First-principles data

CdHgZn2S4 [#40] | DFT (r2SCAN) | average electron effective mass: 0.15 mₑ
C4H8N2O2Se [#2], (010) biaxial strain, ε = +1% | PBEsol+D3(BJ) (remark: doubtful) | average electron effective mass: 3.93 mₑ
LiVOsSn [#216] | MS0 | average electron effective mass: 0.70 mₑ
51R-SiC, under uniaxial strain of +3.6% in the [0001] direction, other dimensions fixed | DFT (r2SCAN) (remark: doubtful: the result may have an error that comes from the set-up or the analysis) | average electron effective mass: 0.60 mₑ [expt.: unstrained SiC (alpha, wurtzite, P63mc): electron mass 0.6 m_e (300 K)]
TlInCl6 [#5], (001) biaxial strain, ε = -1.2% | rev-vdW-DF2 | average electron effective mass: 0.66 mₑ
CBrAs [#160] | r2SCAN+D3(BJ) (remark: doubtful) | average electron effective mass: 1.11 mₑ
CdB2O4 [#87], -1.2% [001] uniaxial strain | DFT (PBEsol) | average electron effective mass: 0.59 mₑ
Cd6S2Se3Te [Pm], +1.6% uniaxial strain along [001], other dimensions held | PBEsol+D3 | average electron effective mass: 0.06 mₑ